RuNi in R-3m, rhombohedral, -1% equibiaxial strain in (0001)
functional: GGA-PBE
strain perpendicular to the (0001) plane: 0.604 %

ZnSiO3 in R32, +2% biaxial strain in the (0001) plane
functional: GGA-PBEsol
strain perpendicular to the (0001) plane: -1.024 %

SnSb2Se2Te2 in R-3m, +0.8% biaxial strain in the (0001) plane
functional: r²SCAN
strain perpendicular to the (0001) plane: -0.996 %

AlSbO4 in P3121, +3% biaxial strain in the (0001) plane
functional: GGA-PBE
strain perpendicular to the (0001) plane: -1.195 %

Hf2NbCr2N5 in R3m, rhombohedral, -2% equibiaxial strain in (0001)
functional: DFT-LDA
strain perpendicular to the (0001) plane: 2.004 %

ordered MoS0.5Se1.5 in P3m1, trigonal, -1% equibiaxial strain in (0001)
functional: r2SCAN+D3(BJ)
strain perpendicular to the (0001) plane: 0.459 %

Cd4SSe2Te in P3m1, -2% biaxial strain in the (0001) plane
functional: GGA-PBEsol
strain perpendicular to the (0001) plane: 1.874 %

Ga3N2P in P3m1, -1% biaxial strain in the (0001) plane
functional: GGA-PBEsol
strain perpendicular to the (0001) plane: 0.526 %